Computed values

formula  system  functional  remark  transition state (TS) energy with the non-interacting neutral passivated defect and H2 gas molecule as the reference [eV]
N(Si)2 dangling-bond defect near the interfaces of Si3N4 with the polar faces of GaN  2.7 Å into the amorphous Si3N4 from interface 1, the Ga face, (0001), of GaN against Si3N4, total charge 0, reaction: N-H + H′2 → N-H′ + HH′  RPBE  one path at one site in one model; the bonds that change differ from those named; more than one step, with one saddle converged; not checked against measurements  2.45
gallium dangling bond back-bonded to three nitrogen atoms near the interface of SiO2 on polar GaN faces  0.7 Å into the GaN from interface 1, the Ga face, (0001), of GaN against SiO2, total charge 0, reaction: Ga-H + H′2 → Ga-H′ + HH′  HSE  one path at one site in one model; an end point may not be fully relaxed; more than one step, with one saddle converged; not checked against measurements  1.21
dangling bond on an N atom bonded to two Si and one Ga, near Si3N4/polar-Al0.25Ga0.75N interfaces  1.1 Å into the amorphous Si3N4 from interface 1, the metal face, (0001), of Al0.25Ga0.75N against Si3N4, total charge 0, reaction: N-H + H′2 → N-H′ + HH′  r2SCAN+rVV10  one path at one site in one model; an end point may not be fully relaxed; more than one step, with one saddle converged; not checked against measurements  3.45